First-principles data

An In atom (bonded to 5 O at 2.08 to 2.28 Å) in a-In-Zn-O (cation ratio In:Zn = 1:2) (pristine, quenched model 6) was studied in LAK on r2SCAN geometries (remark: such values missed their lab check, which had only other elements; a learned potential made the glass), where its ¹¹⁵In NQCC (C_Q) equals 289 MHz.
Within PBEsol on HSE06 geometries, a complex of lanthanum incorporated on the hafnium sublattice and tungsten incorporated on the hafnium sublattice ($\mathrm{La_{Hf}}$–$\mathrm{W_{Hf}}$) in m-HfO$_{2}$ (charge state +2, total spin 1/2, approximate point group C1) is found to have a summed spin population Σρ(Hf) of -0.02 electrons, a summed spin population Σρ(La) of 0.03 electrons, a summed spin population Σρ(O) of 0.99 electrons and a summed spin population Σρ(W) of 0.00 electrons.
Within G0W0@ωB97X-D3(BJ)//ωB97X-D3(BJ), gaseous Ti(OMe)3 (name: trimethoxotitanium) (remark: not checked against measurements) is found to have a BE of occupied level 1 (levels counted from the highest, degeneracies grouped) of 7.1 eV, a BE of occupied level 2 (levels counted from the highest, degeneracies grouped) of 10.0 eV, a BE of occupied level 3 (levels counted from the highest, degeneracies grouped) of 10.4 eV, a BE of occupied level 4 (levels counted from the highest, degeneracies grouped) of 10.8 eV, a BE of occupied level 5 (levels counted from the highest, degeneracies grouped) of 15.2 eV and a BE of occupied level 6 (levels counted from the highest, degeneracies grouped) of 15.2 eV.
The band of the antisymmetric C-H stretch of CH3 bonded to N (the higher in wavenumber of 2 such; 2 modes per cell) at the reacting site after the step O-Mo(NMe2)3* → O-MoH(NMe2)2* + MeN=CH2 (earlier: Mo(NMe2)4 binds at O-H and loses NMe2 as HNMe2) on low-cristobalite SiO$_{2}$(101) (single-silanol coverage: 4.9 nm⁻²) (cell area 1.6 nm²) was studied in DFT-PBEsol (remark: such values missed their lab check in r2SCAN+rVV10; the product may have lower forms), where its intensity-weighted band centre (harmonic) equals 3056 cm-1.